Computed values

InAlAsSb (Pmm2, #25)
functional: WC
calculated band gap: 0.19 eV

NbWSe₂S₂ (P3m1, #156), 2:2 superlattice
functional: PBE+D3(BJ)
calculated band gap: 0.00 eV

InTe, 2D form, bilayer, parallel stacking, Te over Te
functional: HSE06
calculated band gap: 1.86 eV

Ge₄S₂TeSe (Pm, #6), 1:1 superlattice
functional: PBE
remark: doubtful: the gap is so narrow that the bands may be crossed or inverted
calculated band gap: 0.14 eV